First-principles data

formula & space group & case & theory & result \\
\hline
Ir1 Sc1 Sn1 & No. 62 & - & DFT-r2SCAN & computed band gap Eg 0.00 eV \\
In3 Sr5 & No. 140 & - & r2SCAN+rVV10 & maximum directional plasma frequency ωp,max 2.11 eV; plasma frequency anisotropy (ωp,max − ωp,min) 0.15 eV \\
B2 In3 O12 Ta3 & No. 157 & - & DFT-r2SCAN & net magnetization 0.00 μ_B/atom \\
SbSe2 & P-3m1 & - & isotropic Eliashberg theory in PBEsol & Tc (isotropic Migdal–Eliashberg) 6.2 K \\
Al1 Cu3 Ga4 & No. 123 & - & r2SCAN+rVV10 & mean atomic volume 14.5 Å³ per atom \\
Cs3 F7 Mg2 & No. 139 & - & DFT-r2SCAN & formation enthalpy -3.40 eV per atom \\
CdSb2S4 & R-3m & - & r2SCAN+rVV10 & static dielectric constant ε0 80.2 \\
B2 C1 Y1 & No. 135 & - & r2SCAN+rVV10 & computed band gap Eg 0.00 eV \\
Ba2 O6 Te1 Zn1 & No. 225 & - & an optimally tuned hybrid (PBE-based) & tuned short-range exact-exchange mixing parameter 24.4 %; spread of the Wannier function used for tuning 1.33 Å² \\
Ba2 I2 O1 & No. 84 & - & DFT-r2SCAN & density ρ 4.87 g/cm3; decomposition energy (negative if stable) 56 meV/atom; cohesive energy per atom 4.32 eV per atom \\
Li1 N3 Si2 & No. 36 & - & DFT-r2SCAN & mean atomic volume 9.7 Å³ per atom \\
As3 Ca1 Pt1 Y2 & No. 194 & element: As & r2SCAN, initial state alone & site-averaged As 3d5/2 BE (initial-state approximation) 39.23 eV; maximum As 3d5/2 BE difference between sites (initial-state estimate) 1.81 eV \\